DFT results

Q: What does r²SCAN+rVV10 give for ZrSe3 (P21/m) (at 300 K)?
A: The force from third-order IFCs as % of that from second-order IFCs at classical thermal displacements is 18, the four-phonon percentage of the total scattering rate of heat-carrying phonons is 14 and the coherence contribution to lattice thermal conductivity in percent is 2.

Q: What does DFT (r2SCAN) give for Pd3Sr2O8 (R-3m) (temperature: 300 K)?
A: The force from third-order IFCs as % of that from second-order IFCs at classical thermal displacements is 14, the four-phonon percentage of the total scattering rate of heat-carrying phonons is 3 and the coherence contribution to lattice thermal conductivity in percent is 2.

Q: What does DFT (r2SCAN) give for Sr2LaSbO6 (P21/c) (at 300 K)?
A: The force from third-order IFCs as % of that from second-order IFCs at classical thermal displacements is 15, the four-phonon percentage of the total scattering rate of heat-carrying phonons is 12 and the coherence contribution to lattice thermal conductivity in percent is 18.

Task: estimate the r²SCAN+U result for NiMgGeO4 (Imma) (temperature: 300 K).
Answer: force from third-order IFCs as % of that from second-order IFCs at classical thermal displacements 16, four-phonon percentage of the total scattering rate of heat-carrying phonons 3 and coherence contribution to lattice thermal conductivity in percent 2

Task: estimate the r²SCAN+rVV10 result for O'-form P2O5 (temperature: 600 K).
Answer: force from third-order IFCs as % of that from second-order IFCs at classical thermal displacements 18, four-phonon percentage of the total scattering rate of heat-carrying phonons 22 and coherence contribution to lattice thermal conductivity in percent 15

Task: estimate the DFT (r2SCAN) result for Ga4Fe3 (C2/m) (temperature: 300 K).
Answer: force from third-order IFCs as % of that from second-order IFCs at classical thermal displacements 17, four-phonon percentage of the total scattering rate of heat-carrying phonons 7 and coherence contribution to lattice thermal conductivity in percent 21

Task: estimate the DFT (r2SCAN) result for ZnCN2 (I-42d) (temperature: 600 K).
Answer: force from third-order IFCs as % of that from second-order IFCs at classical thermal displacements 23, four-phonon percentage of the total scattering rate of heat-carrying phonons 46 and coherence contribution to lattice thermal conductivity in percent 25

Task: estimate the DFT (r2SCAN) result for Cu2MnGeS4 (I-42m) (at 300 K).
Answer: force from third-order IFCs as % of that from second-order IFCs at classical thermal displacements 21, four-phonon percentage of the total scattering rate of heat-carrying phonons 17 and coherence contribution to lattice thermal conductivity in percent 3